Computed values

Calculations on tin oxide (SnO) [Pmn21] (-1% uniaxial strain along [001]) with rSCAN yield a mean electron mass of 0.32 electron masses. With GGA-PBEsol, we obtain for aluminum hafnium tantalum oxide (AlHf2TaO8) [I-4] a mean electron mass of 1.27 electron masses.